{"compound": "monoclinic KCuMnF6", "space_group": "C2/c", "method": "PBEsol", "formation enthalpy [eV/atom]": -2.2}
{"compound": "hexagonal ScBe3As3", "space_group": "P6_3/mmc", "method": "r²SCAN+rVV10", "volume [Å³/atom]": 16}